DFT results

FeCu2Sn4 (No. 139) by DFT (r2SCAN) => theoretical density 8.355 g/cm^3, ⟨dNN⟩ 2.747 Å, unit-cell parameter a 4.597 Å, cell parameter along the c axis 12.37 Å, mean distance d_avg of the 11 nearest atoms from the Sn site 2.968 Å
Cs2Cd2SSe2 (No. 12), (100)-plane biaxial strain: +2%, cell clamped out of plane by hybrid DFT (HSE06) => theoretical direct gap Eg,dir 2.262 eV, E_strain 3.788 meV atom⁻¹, direction-averaged in-plane stress σip (positive for tension) 0.820 GPa
Rb2HfCl2I4 (No. 12) by DFT (r2SCAN) (remark: without LO-TO splitting) => highest Γ-point phonon frequency 292 1/cm
Y2AuAg (No. 38) by hybrid DFT (HSE06) => E_form -0.62 eV atom⁻¹